DFT results

crystal & functional & remark & reaction energy (each species adsorbed separately) [eV] \\
\hline
CHC* dissociation to C2* + H* at the (110) surface of molybdenum & optB88-vdW//rev-vdW-DF2 & not checked against measurements & -0.14 \\
detachment of the CCH$_2$CH$_2$CHCHCH$_2$CH$_2$CH ring from Ru(cyclo[CCH$_2$CH$_2$CHCHCH$_2$CH$_2$CH])(CO)$_3$* on Ru(0001), with the ring and Ru(CO)$_3$ both remaining adsorbed & RPBE//rev-vdW-DF2 & this method puts whole depositions too far uphill; a ligand is bound by another atom than usual & -0.45 \\